PBEsol + dilute-defect thermodynamics with r2SCAN vibrations predicts that V_Si in WSi2 [I4/mmm, #139] (remark: the same calculation in r2SCAN missed its lab check on diffusion in compounds; may not be converged with the cell's size) has a log10 of the equilibrium defect concentration per lattice site at 400 °C in the stoichiometric crystal of -14.4, a log10 of the equilibrium defect concentration per lattice site at 400 °C with 0.2 at.% excess Si of -20.5 and a log10 of the equilibrium defect concentration per lattice site at 400 °C with 0.2 at.% excess W of -4.6.

LC-ωPBE-D3(BJ)/SMD//B3LYP-D4 gives HF2⁻-induced splitting of MoO2(OH)-OMoO2OH (MoO3 model cluster) at its Mo–O bond under aqueous conditions (2 additional explicit water molecules, 1 M etchant, pathway in which the metal first binds the incoming group) (remark: this method missed its lab check; includes the metal's uptake of water; the metal may hold too few waters; forms with a further bridge, which can be much lower, were left out) a Gibbs free energy of the reactant complex relative to the separated reactants at 25 °C of -13.6 kJ/mol, a ΔG‡(TS1) vs. separated reactants (Mo–F formation, 25 °C) of -5.2 kJ/mol, a ΔG(INT1) at 25 °C relative to separated reactants (scissile bond intact, incoming non-water ligand coordinated to the metal) of -32.3 kJ/mol, a Gibbs free energy of TS2 (Mo–F bond formation with H transfer) relative to the separated reactants at 25 °C of -17.0 kJ/mol, a relative free energy of the bond-intact second intermediate bearing a new non-aqua ligand on the metal (25 °C, sum of isolated reactants set to zero) of -32.2 kJ/mol and a ΔG(separated reactants → H-transfer TS3) at 25 °C of -23.4 kJ/mol.

transition-state theory on rev-vdW-DF2//r2SCAN+rVV10 predicts that the reaction O-SiHCl2* + O3 → O-SiCl2(OOOH)* (oxidant's insertion; following O-H* + SiHCl3 → O-SiHCl2* + HCl; the grafted Si is bonded to one O of the surface) on α-cristobalite SiO2(101) with 4.9 single Si-OH groups per nm² (surface cell area 1.63 nm²) (remark: not checked against measurements; its electronic state is in doubt; one determinant describes ozone poorly) has a log₁₀ of the rate of crossing the barrier from the gas, per free site, in s⁻¹, at p = 1 Torr and T = 100 °C of 0.4, a log₁₀ of the rate of crossing the barrier from the gas, per free site, in s⁻¹, at p = 1 Torr and T = 200 °C of 0.7, a log₁₀ of the rate of crossing the barrier from the gas, per free site, in s⁻¹, at p = 1 Torr and T = 300 °C of 1.0, a log₁₀ of the rate of crossing the barrier from the gas, per free site, in s⁻¹, at p = 1 Torr and T = 400 °C of 1.2, a log10 of the rate constant in s⁻¹ from the adsorbed state at 100 °C of 7.9 and a log10 of the rate constant in s⁻¹ from the adsorbed state at 200 °C of 8.7.

DFT-PBEsol gives the band of the up-and-down vibration of H bonded to three Rh (one mode per cell) at the reacting site before the step Et* + H* → C2H6 (earlier: C2H6 dissociates at a bond to H) on bare Rh(111) surface (1.0 nm² supercell) (remark: not checked against measurements) an out-of-plane IR intensity per cell of 0.1 km/mol.

RPBE on r2SCAN geometries predicts that vacancy-mediated palladium diffusion in TaSi2 [P6_222, #180] (replacing silicon, with a silicon-site vacancy as its partner) (remark: not checked against measurements; activation energies built on it missed their lab check) has an Em along [001] of 0.68 eV, an upper bound on the migration barrier for three-dimensional diffusion of 1.08 eV and a highest transition-state energy among the impurity hops, referenced to the ground-state impurity–vacancy complex of 0.62 eV.

DFT (r2SCAN) predicts that an In atom (with a share of the trapped electrons; neighbours O at 2.14, 2.22, 2.27, 2.30 and 2.43 Å; nearest metal Zn at 2.68 Å; 1.85 Å from the defect) at an O vacancy (charge 0; the missing O was bonded to 1 In and 2 Zn; nearest metals Zn at 1.6 Å, Zn at 1.6 Å, In at 1.8 Å, In at 3.1 Å and In at 3.6 Å) in a-InZnO (In:Zn = 5:1) (remark: a learned potential made the glass) has a Δns in the atomic sphere relative to the same atom without the defect of 0.09.

hybrid DFT (HSE06) gives interstitial O near the interface of amorphous Al2O3 on amorphous In3GaZn2O8 (2.9 Å into the amorphous Al2O3 from interface 2, bonded to 2 Al + 1 In at charge +2, bonded to 2 Al + 1 Zn at charge -2) (remark: one site in one model; its depth differs with its charge) a net spin polarization N↑ − N↓ in charge state -2 of 0.00 Bohr magnetons, a closest-neighbor bond length of the O atom, to Al, charge state -2 of 1.772 Å and an IAO-based partial atomic charge on O at total charge -2 of -1.01 e.

r2SCAN+rVV10 predicts that a shorted MIM structure with nickel-terminated NiAl(001) plates and a (001)-oriented P4mm PbZr0.5Ti0.5O3 insulator (17 cation planes thick, ending in PbO, ordered alloy, CsCl-type NiAl strained to fit the film, abrupt single-domain model, planes counted from the interface that the polarization points away from) (remark: not checked against measurements) has a polar cation–anion off-centring along the film normal in cation layer 7 of 0.45 Å, a polar cation–anion off-centring along the film normal in cation layer 8 of 0.34 Å, a polar cation–anion off-centring along the film normal in cation layer 9 of 0.45 Å, a polar cation–anion off-centring along the film normal in cation layer 10 of 0.34 Å, a polar cation–anion off-centring along the film normal in cation layer 11 of 0.45 Å and a polar cation–anion off-centring along the film normal in cation layer 12 of 0.34 Å.

DFT (r2SCAN) gives Pd at the Ru(0001)/TiN(111) coincidence interface with Ti-terminated TiN (interfacial solute density of one atom per 1.01 nm², 16:13 surface cells in coincidence at 13.9°, TiN side strained by 0.3% and 0.3%) (remark: this method missed its lab check; an idealized interface, with no sites tried inside the TiN; the conductor would break within itself first) a Δ(2γ_int) per solute atom in the Rice-Wang model, solute on the TiN fracture surface (negative = embrittling) of -0.70 eV and an areal change in work of separation caused by the solute (negative if embrittling), solute on the TiN fracture surface of -0.11 J/m².

transition-state theory with Eckart tunneling on r2SCAN-D4//ωB97X-D3(BJ) (ωB97X-V for some structures) predicts that the gas-phase ligand-exchange reaction NiCl2 + SiH2Cl2 → NiHCl + SiHCl3 (remark: not checked against measurements) has a log10 k_HPL at 100 °C (k in cm³/molecule/s) of -18.8, a log10 k_HPL at 200 °C (k in cm³/molecule/s) of -17.7, a log10 k_HPL at 300 °C (k in cm³/molecule/s) of -17.0 and a log10 k_HPL at 400 °C (k in cm³/molecule/s) of -16.5.

HSE06+D3(BJ) predicts that interstitially incorporated H close to where an amorphous HfO2 film meets a single layer of WS2 (monolayer WS2, 0.4 Å from interface 2, O CN = 1 at q = +1, Hf CN = 1 at q = -1) (remark: one site in one model; one charge is only metastable; this method missed its lab check; includes rebonding) has a ΔQ = (Σ mi ΔR_i²)^½ between charge states +1 and 0 of 8.8 amu^½ Å.

DFT (r2SCAN) gives Re on Ga's site in beta-Ga2O3 [C2/m] (on the Ga site with 6 O neighbours at a mean 2.00 Å, net spin 1 μB at charge +3 and 2 μB at charge +2) (remark: this method missed its lab check) an E(2+/3+) - E_VBM of 0.50 eV and an E_CBM - E(2+/3+) of 2.52 eV.

RPBE//r2SCAN+rVV10 predicts that the etch step (*Ge)GeCl3 + Cl(g) → *Ge• + GeCl4(g) (Cl• breaking the last Ge-Ge back bond; once the site has reacted with 2 HCl) on Ge(111), with one H on each top Ge atom (1.25 nm² cell) (remark: not checked against measurements; without the halogen atom's spin-orbit coupling) has a binding energy of the reactant on the surface before reaction (negative if bound) of -0.27 eV.

r2SCAN on HSE06 geometries predicts that the Hf_Si–Hf_Si center in beta-Si3N4 (spin-1/2 center with charge -1 and roughly C1 symmetry) has a total spin population on the Hf atoms of 0.56 electrons, a total spin population on the N atoms of 0.30 electrons and a total spin population on the Si atoms of 0.14 electrons.

hybrid DFT (HSE06) predicts that substitutional Ga on the Si site near the Si3N4 surface covered with SiO2 (site in the amorphous SiO2 film, 1.1 Å off interface 2, bonds to 1 nitrogen and 3 oxygen) (remark: one site in one model) has a net spin polarization N↑ − N↓ in charge state -1 of 0.00 Bohr magnetons, a closest-neighbor bond length of the Ga atom, to O, charge state -1 of 1.814 Å and an IAO-based partial atomic charge on Ga at total charge -1 of 1.12 e.

G0W0@ωB97X-D3(BJ)//ωB97X-D3(BJ) predicts that gaseous Ir(allyl)(CO)2 (name: (allyl)dicarbonyliridium) (remark: not checked against measurements) has a binding energy of occupied level 7 counted down from the HOMO, degenerate levels counted once of 15.2 eV, a binding energy of occupied level 8 counted down from the HOMO, degenerate levels counted once of 15.5 eV, a binding energy of occupied level 9 counted down from the HOMO, degenerate levels counted once of 15.8 eV, a binding energy of occupied level 10 counted down from the HOMO, degenerate levels counted once of 16.1 eV, a binding energy of occupied level 11 counted down from the HOMO, degenerate levels counted once of 17.0 eV and a binding energy of occupied level 12 counted down from the HOMO, degenerate levels counted once of 18.7 eV.